Computed values

formula & space group & system & functional & result \\
\hline
AlSb & - & C$_\text{Sb}$, in the q = -1 charge state & DFT-r2SCAN & nearest-neighbor C–Al distance (4 Al atoms) 2.04 Å; harmonic carbon–aluminum stretch constant for the 4 closest aluminum atoms 6.0 eV/Å² \\
α-Al$_2$O$_3$ & No. 167 & C$_\text{O}$, -1 charge state with 1 unpaired e⁻ & DFT-r2SCAN & nearest-neighbor C–Al distance (2 Al atoms) 1.88 Å; harmonic carbon–aluminum stretch constant for the 2 closest aluminum atoms 14.7 eV/Å²; carbon–aluminum separation for the 3rd to 4th closest neighbouring aluminum atoms 1.96 Å; spring constant for stretching between carbon and the 3rd to 4th closest aluminum atoms 8.4 eV/Å² \\